Simulation summary

trigonal Mn11V3Nb4 (P-3m1, No. 164), (02-21)-oriented surface by r2SCAN → surface energy 2.1 J/m2
Ge2IrO6 (P42/mnm) by r2SCAN → shear modulus 118 GPa, Young's modulus 307 GPa
Ti8OsCu2Te (Cmcm) by HSE06+D3 → calculated band gap 0.0 eV
rhombohedral Fe9F31 (R3, No. 146) by r2SCAN+U → volume 13 Å³/atom
Zr5B4 (Pnma) by r2SCAN → energy of formation -0.6 eV/atom
orthorhombic RuCuO3 (Pmmm, No. 47) by r2SCAN → density 5.18 g/cm³, energy above competing phases 208 meV/atom, cohesive energy 4.56 eV/atom, states at Fermi level 0.35 per eV per atom
kappa-Ga2O3 (Pna2_1, No. 33) by r2SCAN → calculated band gap 3.2 eV; vs measured: band gap = 4.9 eV (κ)
monoclinic AlPO4 (P2_1/c, No. 14), (10-1)-oriented surface by r2SCAN → surface energy 0.0 J/m2
tetragonal Mn3ZnO4 (I-42m, No. 121) by r2SCAN → largest atomic moment 3.87 μB, magnetisation 0.00 T, lead of parallel spins over the best other order -200 meV per magnetic atom
monoclinic Li2B3O4N (Pm, No. 6) by r2SCAN → density 3.04 g/cm³, energy above competing phases 86 meV/atom, cohesive energy 6.03 eV/atom
MnZr3N5 (P63/mmc) by r2SCAN → largest atomic moment 2.94 μB, magnetisation 0.00 T, size of the spin polarisation at Fermi level 0.00 %, lead of parallel spins over the best other order -79 meV per magnetic atom
In2Ge (P-1) by r2SCAN → net moment 0.0 μB/atom